Calculated properties

Formula & Method & Remark & Transition-state energy for penetration relative to the free atom [eV] & Transition-state energy of through-layer migration, bulk hafnium as reference [eV] & Transition-state energy for passing through the sheet, relative to an adatom on the pristine sheet [eV] \\
\hline
single Hf atom on freestanding 1H-MoSe$_{2}$ monolayer with one Se vacancy in the top Se layer & r²SCAN+rVV10 & this method missed its lab check; the highest hop lies on one face, not in the crossing & -2.73 & 3.95 & -0.41 \\